NiRuW2 (#25), uniaxially strained by -1% along [001]
functional: GGA-PBEsol
min. optical phonon freq. at Γ (imag. as negative): 76.75 cm^-1